DFT results

ZrAl (space group P4/mmm) was studied in PET-OMAD-S (machine-learned potential), where its volume equals 18.8 Å³ per atom.
Within DFT-LDA, SrCaAs2 (space group P-6m2) is found to have a volume of 26.8 Å³ per atom.